Computed values

Q: What does DD-r²SCANH give for Hg3As2Cl2 [P-1]?
A: The calculated largest eigenvalue gap in the neighborhood of the Fermi level is 1.785 eV and the calculated gap between the highest occupied and lowest unoccupied levels is 1.785 eV.

Task: estimate the HSE06 hybrid DFT result for Cu$_{\mathrm{Si}}$ in cobalt zirconium silicide Co$_2$ZrSi$_2$ [I4/mmm] (substituted fraction x = 1/10).
Answer: DOS within ~0.4 eV of E$_F$ 0.310 states/eV per atom